Calculated properties

At the PET-OMat-S (machine-learned potential) level, Co3Ni4Cu (space group P4mm) shows a Voigt–Reuss–Hill shear modulus of 86.81 GPa, an E_VRH of 225.1 GPa, an elastic stiffness c11 of 333.6 GPa, an elastic stiffness c12 of 73.62 GPa, an elastic stiffness c13 of 148.4 GPa and an elastic stiffness c33 of 250.0 GPa.